compound; method; minimum adsorbate–surface Ni–Al distance [Å]; minimum adsorbate–surface I–Al distance [Å]; longest Ni-I bond length in the adsorbate [Å]
NiI2 adsorbed on the Al-terminated Ni2Al3(10-11) surface; rev-vdW-DF2; 2.37; 2.73; 2.62